Computed values

LAK predicts that I substituting for Cl (I_Cl) in Br2ClTl3 (C2/m) (on 1 of 5 sublattice sites) (remark: doubtful: it includes the strain energy of another functional's geometry) has a substitution energy of 0.77 eV.
DFT-LDA gives N substituting for B (N_B) in yttrium hexaboride (YB6) (Pm-3m) (on 1 of 48 sublattice sites) (remark: doubtful: it includes the strain energy of another functional's geometry) a substitution energy of 1.47 eV.
rev-vdW-DF2 predicts that Lu substituting for Y (Lu_Y) (next to 3 S and 3 Se) in CS4Se3Y8 (R-3m) (on 1 of 16 sublattice sites) (remark: doubtful: it includes the strain energy of another functional's geometry) has a substitution energy of 0.34 eV.
SevenNet-0 (machine-learned potential) predicts that Hg substituting for Al (Hg_Al) (next to 9 Al and 3 Cu) in Ag3Al3Cu2 (R3m) (on 1 of 12 sublattice sites) has a substitution energy of 0.78 eV.
PET-MAD-S 1.6 (machine-learned potential) gives Sn substituting for Ti (Sn_Ti) (site 4 of 4) in HfN6NbTi4 (Pm) (on 1 of 8 sublattice sites) a substitution energy of 5.91 eV.
OFR2 gives Nb substituting for Mo (Nb_Mo) (site 2 of 2) in Co3Mo2Ru3 (P-6m2) (on 1 of 6 sublattice sites) (remark: doubtful: it includes the strain energy of another functional's geometry) a substitution energy of -0.31 eV.
GGA-PBEsol gives Sn substituting for Al (Sn_Al) (next to 12 Al) in Al5Cu2 (R-3m) (on 1 of 35 sublattice sites) a substitution energy of 0.81 eV.
HSE gives In substituting for Mg (In_Mg) in CuMgY (Pbcm) (on 1 of 8 sublattice sites) a substitution energy of -0.85 eV.